Computed values

With PBE0-D3(BJ)//ωB97X-D3(BJ), we obtain for the gas-phase oxidative addition Rh(C2H4)Cp + NH3 → RhH(C2H4)(NH2)Cp (remark: the same calculation in ωB97M-V missed its lab check on transition metals' reaction enthalpies) an enthalpy of reaction at 298 K of -7.3 kJ mol⁻¹.